compound, space group, theory, shortest wavelength with anomalous dispersion in a waveguide [nm]
Bi2SbAsO8, P-1, "MPB, on r2SCAN+rVV10 with the gap of HSE06", 583
monoclinic BiLaMgO6Si, "P21, #4", "MPB, on r2SCAN with the gap of HSE06", 589
MgCdS2, R3m, "MPB, on r2SCAN with the gap of HSE06", 741
rhombohedral AlB2O6Sc, "R-3, #148", "MPB, on r2SCAN with the gap of HSE06", 547